| Crystal | Symmetry | System | Theory | Remark | Result |
|---|---|---|---|---|---|
| orthorhombic ordered RbTa0.5Nb0.5O3 | #44 | - | MACE-MPA-0 (machine-learned potential) | - | volume 14.1 Å³ per atom |
| tetragonal SnFeLaN | #129 | (110)-layered antiferromagnetic order | r²SCAN | - | computed band gap 0.00 eV |
| orthorhombic Al2YLaO6 | #44 | -0.8% strain applied along the [100] axis | PBEsol | - | volume 10.4 Å³ per atom |
| trigonal Al3PtNi2 | #156 | biaxially strained by -1% in the (10-10) plane | PET-MAD-S 1.6 (machine-learned potential) | - | energy relative to the unstrained cell 2.262 meV/atom; mean in-plane stress, positive in tension -2.720 GPa |
| CuGa4MnSe8 | R3m | +3% biaxial strain in the (0001) plane | PBEsol+DMFT | - | largest lasting moment of a d shell in the paramagnet 3.869 μB; largest instantaneous moment of a d shell 3.998 μB |
| trigonal In4Ga3BN8 | #156 | - | r²SCAN | - | hole mass (harmonic mean over directions) 0.319 m_e |
| orthorhombic AuBa2N | #63 | biaxially strained by -1% in the (001) plane | PBEsol | - | energy relative to the unstrained cell 1.102 meV/atom; mean in-plane stress, positive in tension -0.754 GPa |
| monoclinic ordered Cs1.5Na0.5AuSb | #6 | - | r²SCAN | doubtful | hole mass (harmonic mean over directions) 1.639 m_e |
| triclinic C18H10Cl2 | #2 | P = 3 GPa | r2SCAN+D3(BJ)-ATM | doubtful | mean electron mass 4.51 electron masses |
| monoclinic Pd2BaS4 | #11 | biaxially strained by -0.8% in the (001) plane | GW (G0W0@PBE) | - | computed band gap 1.55 eV |
| trigonal MgRaPH | #156 | - | HSE06 | - | mean electron mass 0.34 electron masses |
| orthorhombic Al4OsLa | #51 | under biaxial strain of +2.4% in the (010) plane, other dimensions fixed | r²SCAN | doubtful | energy relative to the unstrained cell 12.97 meV/atom |